Calculated properties

Calculations on rhombohedral Mg$_{2}$CdZnO$_{4}$ (magnesium cadmium zinc oxide) (space group R3m) with hybrid DFT (HSE06) yield a calculated band gap of 3.10 eV.
With B3LYP+SOC, we obtain for rhombohedral HgZnSeTe (space group R3m) a calculated band gap of 0.42 eV.
Calculations on tetragonal YTi$_{2}$N$_{3}$ (yttrium titanium nitride) (space group I4/mmm) (P = 6 GPa) with hybrid DFT (HSE06) yield a calculated band gap of 0.00 eV.
With DFT (LDA), we obtain for quartz-type germania (under uniaxial strain of +1.6% in the [1$\bar{1}$00] direction, other dimensions fixed) a calculated band gap of 3.40 eV. In experiments on unstrained GeO2 (hexagonal, quartz type, P3121), the band gap is 6.6 eV.
With hybrid DFT (HSE06), we obtain for monoclinic Sr$_{2}$Pt$_{2}$Si$_{3}$Ge$_{3}$ (space group C2) a calculated band gap of 0.00 eV.
Calculations on tetragonal copper aluminum telluride (space group I$\bar{4}$2d) with MS2 yield a calculated band gap of 1.56 eV. Measurements on it find a band gap of 2.06 eV (chalcopyrite, 300 K).
With PBEsol+SOC, we obtain for cubic ReRhCoSi (rhenium rhodium cobalt silicide) (space group F$\bar{4}$3m) a calculated band gap of 0.00 eV.
With HSE12s+SOC, we obtain for orthorhombic intermetallic Zr$_{2}$AuZn (space group Pmm2) a calculated band gap of 0.00 eV.
Calculations on triclinic nitrogen dioxide (space group P$\bar{1}$) (P = 2 GPa) with r2SCAN+D3(BJ) yield a calculated band gap of 2.61 eV.
Calculations on ScRh3 (space group P63/mmc) with hybrid DFT (HSE06) yield a calculated band gap of 0.00 eV.
With hybrid DFT (HSE06), we obtain for rhombohedral intermetallic LaCu (space group R$\bar{3}$m) a calculated band gap of 0.00 eV.
Calculations on trigonal intermetallic Zr$_{2}$PdNi$_{3}$Al$_{2}$ (space group P3m1) with optB86b-vdW yield a calculated band gap of 0.00 eV.
With HISS, we obtain for triclinic intermetallic V$_{4}$AlZn$_{5}$ (space group P1) a calculated band gap of 0.00 eV.
With r2SCAN+D3(BJ), we obtain for rhombohedral BiSbAs$_{2}$ (space group R3m) a calculated band gap of 0.00 eV.
With GW (G0W0 from HSE06), we obtain for tetragonal Rb$_{2}$BeO$_{2}$ (rubidium beryllium oxide) (space group I4/mmm) (at the lattice parameters of K$_{2}$BeO$_{2}$) a calculated band gap of 5.64 eV.
Calculations on trigonal Ga$_{2}$AlBSb$_{4}$ (space group P3m1) with SCAN yield a calculated band gap of 0.00 eV.
Calculations on rhombohedral InGaNSb (space group R3m) with hybrid DFT (HSE06) yield a calculated band gap of 0.00 eV.
Calculations on Mo3Ru (space group Immm) (on the lattice of Nb3Ru) with MS0 yield a calculated band gap of 0.00 eV. When unstrained Mo3Ru (phase not stated) is measured, the band gap is 0 eV (a metal, no gap).
Calculations on MnRu2Bi (space group Immm) with PBEsol+DMFT yield a calculated band gap of 0.00 eV.
Calculations on cubic perovskite LAO with evGW@r2SCAN yield a calculated band gap of 5.54 eV. In experiments on LaAlO3 (perovskite), the band gap is 5.6 eV (d-state bandgap).
With AM05, we obtain for tetragonal intermetallic Mo$_{3}$Sn (space group P4/mmm) (at the lattice parameters of Ta$_{3}$Sn) a calculated band gap of 0.00 eV.
Calculations on In2Hf2O7 (space group C2/m) with DFT-PBEsol yield a calculated band gap of 2.61 eV.
With DFT (r2SCAN), we obtain for tetragonal Cu$_{3}$GaS$_{4}$ (copper gallium sulfide) (space group I$\bar{4}$2m) a calculated band gap of 0.00 eV.
With DD-RSH-CAM, we obtain for trigonal Pb$_{2}$CdI$_{6}$ (lead cadmium iodide) (space group P$\bar{3}$1m) (-0.75% biaxial strain parallel to (0001)) a calculated band gap of 3.67 eV.